First-principles data

InGaZnO4 (R3m), -1.5% uniaxial strain along [11-20] | PBEsol | volume: 11.6 Å³/atom